r²SCAN+SOC gives HgAl2PbCl4 [C2/m] (remark: doubtful: it includes the strain energy of another functional's geometry) a ΔE$_{f}$ of -0.92 eV/atom.
MS-PBEl gives AlCuPt$_{2}$ [#123] a ΔE$_{f}$ of -0.77 eV/atom.